First-principles data

Calculations on the Al(Hf)–Al(Hf) pair in monoclinic hafnium oxide (charge -1, spin 1/2, about C1 symmetry, nucleus: Hf with 7 O at 2.03 to 2.32 Å, 4.81 Å from the atom with the most spin) with r²SCAN on HSE06 geometries (remark: this charge is never the stable one; the isotropic part lacks core polarization) yield a ¹⁷⁷Hf isotropic hyperfine parameter a_iso of 1.78 MHz and a dipolar ¹⁷⁷Hf hyperfine coupling constant T (A∥ = a_iso + 2T) of 0.28 MHz. With DD-PBE0 on HSE06 geometries, we obtain for Hf(Al) in θ-alumina [C2/m] (charge 0, spin 1/2, on the Al site with 6 O at a mean 1.93 Å, about Cs symmetry, nucleus: Al with 6 O at 1.84 to 2.00 Å, 4.39 Å from the atom with the most spin) (remark: the isotropic part lacks core polarization) an isotropic hyperfine parameter a for ²⁷Al of 29.0 MHz and an axial part b of the aluminum-27 hyperfine interaction (A∥ = A_iso + 2b) of 1.40 MHz. Calculations on Er(Nb) in ferroelectric lithium niobate with HSE06 (remark: this charge state isn't settled) yield an Er–O nearest-neighbour bond length for charge +4 of 2.06 Å, a displacement of Er from the lattice site in charge state +4 of 0.36 Å, an Er–O nearest-neighbour bond length for charge +3 of 2.09 Å, a displacement of Er from the lattice site in charge state +3 of 0.33 Å, an Er–O nearest-neighbour bond length for charge +2 of 2.09 Å and a displacement of Er from the lattice site in charge state +2 of 0.26 Å. With r²SCAN molecular dynamics, we obtain for the recoil ejection of SiF2(OH) from the surface of non-crystalline SiO2 with OH, rearranged, then with added HF at an areal density of 4.1 nm⁻² (kick along the outward normal to the group SiF2(OH) as a whole, which has 1 Si-O bond to the surface and whose Si lies 2.76 Å below the highest atom, 1.45 nm² cell at 0 K, one trajectory after a recoil of 15.33 eV) (remark: a learned potential made the glass) a magnetization integrated over the atomic spheres of the SiF2(OH) at 8.8 fs of 0.00 μ_B, a magnetization integrated over the atomic spheres of the SiF2(OH) at 19.3 fs of 0.00 μ_B, a magnetization integrated over the atomic spheres of the SiF2(OH) at 29.8 fs of 0.00 μ_B, a magnetization integrated over the atomic spheres of the SiF2(OH) at 43.3 fs of 0.00 μ_B, a magnetization integrated over the atomic spheres of the SiF2(OH) at 59.8 fs of 0.00 μ_B and a magnetization integrated over the atomic spheres of the SiF2(OH) at 85.3 fs of 0.00 μ_B. With r²SCAN, we obtain for an O atom (neighbours Ga at 1.86 Å (which has 4 O), Zn at 1.91 Å (4 O), Zn at 1.91 Å (4 O); 2.39 Å from the defect) at an O vacancy holding one H (charge +1; as H on metal; the missing O was bonded to 2 Ga and 2 Zn; nearest metals Zn at 1.9 Å, Ga at 1.9 Å, Zn at 2.4 Å, Ga at 2.4 Å and Zn at 3.4 Å) in a-GaZnO (Ga:Zn = 2:1) (remark: not checked against measurements; a learned potential made the glass; without the cell's charged background, about 0.2 eV higher per unit of positive charge; with the core hole its sign may differ) an initial-state chemical shift of the O 1s binding energy from its mean in the defect-free film of -0.12 eV and an initial-state oxygen 1s core-electron binding energy minus that of the same atom without the defect of 0.47 eV. With DD-PBE0, we obtain for interstitial H in amorphous In-Sn oxide (In:Sn = 5:1) (155-atom sample no. 6) (remark: a learned potential made the glass; not checked against measurements) a conduction band minimum minus the (+1/-1) transition level from the lowest formation energy over sites in each charge state (only the hydride included for -1) of -1.28 eV and a trap depth below E_C of the (+1/-1) level, with the energetically preferred site taken for each charge of -1.07 eV. Calculations on the step Ti(CH3)Cl3* + H* -> TiCl3* + CH4* on Si-terminated C54 TiSi2(111) at 17.6 H per nm² precoverage (1.36 nm² cell) with harmonic transition-state theory on r²SCAN+rVV10//rev-vdW-DF2 (remark: the same calculation in rev-vdW-DF2 missed its lab check on clean surfaces' barriers; the surface itself rearranges; the layer rearranges into a higher form than its reference, and a lower one may exist; it may split as it lands; the layer has a lower arrangement that the search missed; the barrier may be far too high, as the path may not begin at the reactant's lowest pose; the search may have missed a lower arrangement of the layer; may include a further rebuilding of the surface; may be too fast, as any rise to the separated fragments isn't counted) yield a log10 of the forward rate constant in site⁻¹ s⁻¹ at 200 °C and unit coverages of -0.8, a log10 of the forward rate constant in site⁻¹ s⁻¹ at 300 °C and unit coverages of 1.8 and a log10 of the forward rate constant in site⁻¹ s⁻¹ at 400 °C and unit coverages of 3.7. With ωB97M-V//ωB97X-D3(BJ), we obtain for the gas-phase dissociation MnCp(CO)2(CNMe)⁻ → Mn(CO)2(CNMe)⁻ + Cp (CNMe: methyl isocyanide) (remark: not checked against measurements; the double hybrid and the other functionals disagree; spin-contaminated; the ion is at best metastable; a dipole-bound anion wouldn't show in this basis) an E_diss at 0 K of 3.15 eV. Calculations on an O atom (neighbours Ga at 1.81 Å (which has 4 O), Ga at 1.84 Å (4 O), Zn at 2.01 Å (4 O)) in underdense amorphous InGaZnO4 of density 5.24 g/cm³ (defect-free, quenched sample 8, 1 eV broadening, energy scale calibrated to ZnO's measured peak) with LAK with a full core hole on r²SCAN geometries (remark: not checked against measurements; a learned potential made the glass) yield a σ_peak (O K-edge absorption, 1st of 2 peaks) of 1.33 Mb and a maximum cross-section σ_max of O K-edge absorption peak 2 of 2 of 0.41 Mb. With PBEsol, we obtain for calcium and tin co-doped AlN, hexagonal BN-like polymorph with planarity enforced, 12.5% and 12.5% of cation sites respectively (stress-free, one quasi-random Al36Ca6Sn6N48 cell) (remark: not checked against measurements) a cell parameter a of 3.429 Å and a lattice parameter c of 4.366 Å. With r²SCAN, we obtain for BeTe (beryllium telluride) [F-43m] (in tension along [100], other stresses relaxed) a volume strain ε_V in tension at ε = 15% of 8.6 %, a volume strain ε_V in tension at ε = 17.5% of 10.4 %, a volume strain ε_V in tension at ε = 20% of 12.3 %, a volume strain ε_V in tension at ε = 22.5% of 14.3 %, a volume strain ε_V in tension at ε = 25% of 16.4 % and a volume strain ε_V in tension at ε = 27.5% of 18.6 %. Calculations on the etch step (*N)2(*NH)Si(CF3) + HF(g) → (*N)2(*NH)SiF + CHF3(g) (HF replacing CF3) on β-Si3N4(0001) with NH2 and NH coverages of 6.0 and 6.0 nm⁻² (1.50 nm² cell) with transition-state theory on RPBE//r²SCAN+rVV10 (remark: r2SCAN+rVV10 missed its lab check on barriers; a higher saddle may lie on the way; a lower path may exist) yield a log10 of the forward rate per vacant site (s⁻¹) from the gas at a reactant partial pressure of 1 Torr and 25 °C of -27.6, a log10 of the forward rate per vacant site (s⁻¹) from the gas at a reactant partial pressure of 1 Torr and 250 °C of -14.0, a log10 of the forward rate per vacant site (s⁻¹) from the gas at a reactant partial pressure of 1 Torr and 600 °C of -6.7, a log10(k/s⁻¹) for barrier crossing from the adsorbed state at 25 °C of -22.7, a log10(k/s⁻¹) for barrier crossing from the adsorbed state at 250 °C of -6.8 and a log10(k/s⁻¹) for barrier crossing from the adsorbed state at 600 °C of 1.7. With HSE06 on r²SCAN geometries, we obtain for an In atom (bonded to 5 O; 3.66 Å from the defect) at interstitial H (charge -1; as H on metal; nearest metals Zn at 1.7 Å, In at 1.9 Å, Zn at 2.9 Å, Zn at 3.3 Å and Zn at 3.4 Å) in a-InZnO (In:Zn = 1:1) (remark: such values missed their lab check, which had only other elements; a learned potential made the glass; usually not the lowest form at this charge; includes a lasting rearrangement of the glass) a ¹¹⁵In C_Q of -214 MHz. With RPBE at r²SCAN's lattice, we obtain for the B(Al)–C(N) pair in wurtzite aluminum nitride [P63mc] (charge +2, Cs symmetry, local vibrational mode: the highest of 2, shared by the defect's B and C) a harmonic frequency ω of 1171 cm-1. With HSE06 ΔSCF on r²SCAN geometries, we obtain for the F(O)–V(Zr) pair in zircon-type ZrSiO4 (charge -1, atom: F with 1 Si at 1.62 Å and 1 Zr at 2.45 Å, part of the defect) (remark: such values missed their lab check, which had only other elements) a F 1s core-level binding energy shift relative to substitutional F on the O site in charge state +1 of -1.71 eV. Calculations on He migration by the interstitial mechanism in rhombohedral LaAlO3 [R-3c] (path: the lowest for long-range travel, charge 0) with HSE06 (remark: rough, as the host's stress is far from linear; depends on the cell's size; not checked against measurements) yield a ΔP_min, lowest principal value of the transition-state elastic dipole tensor less the orientational average of the ground-state one (P > 0 for expansion) of -6.5 eV, an intermediate principal value of the saddle-point elastic dipole tensor relative to the orientation-averaged ground state (positive = expansive) of -2.6 eV and a largest eigenvalue of ΔP_ij = P_ij(saddle) − ⟨P_ij(ground state)⟩ averaged over orientations (positive for lattice expansion) of 15.6 eV.